{"compound": "Al₄CO₄", "space_group": "#36", "system": "C vacancy (V_C)", "method": "r2SCAN with HSE06 band edges", "remark": "further charges may be stable", "free-to-bound emission linewidth at 300 K (electron capture in charge state +2) [eV]": 0.69}